## MgCd2S3 (I-4m2), +0.5% uniaxial strain along [001]
DD-r²SCANH results
theoretical min. direct gap: 3.291 eV

## L21 TiPd2Sn
r²SCAN+SOC results
DOS near E_F (about ±0.2 eV): 0.580 states/eV per atom
average Fermi velocity: 3.680 10⁵ m/s